Computed values

a free-standing (010) film of 3 cation layers cut from polar orthorhombic (Pca21) HfO2, polar axis c, bare by HSE06 on r2SCAN+rVV10 geometries (remark: this method missed its lab check; it may have no barrier to the lower form; only metastable; the k-mesh can miss a band edge) -> ionization energy from the bulk VBM at the surface with the higher vacuum level 8.87 eV, bulk-referenced ionization potential on the side with the lower vacuum level 8.67 eV
free-standing ZrO2 slab (parent phase: tetragonal P42/nmc, orientation: (110), cation layers: 8), indexed on a 3.6 × 3.6 × 5.2 Å cell, in-plane lattice relaxed, with areas as cut, bare by HSE06 on r2SCAN+rVV10 geometries (remark: not checked against measurements; the k-mesh can miss a band edge) -> mean IE of the two faces 8.36 eV, electron affinity E_vac − E_C (avg. of both sides) 3.42 eV, computed band gap E_g (counting any surface states) 4.9 eV
Pca2_1 Hf0.5Zr0.5O2 (011) slab in vacuum (6 cation layers), polar axis c, Hf and Zr in alternate planes, bare by r2SCAN+rVV10 (remark: the same calculation in HSE06 missed its lab check; it may have no barrier to the lower form; only metastable; the k-mesh can miss a band edge) -> ionization energy (IE) from the bulk VBM at the face with positive polarization charge 6.55 eV, bulk-based ionization potential (IP) of the negative polar face 7.23 eV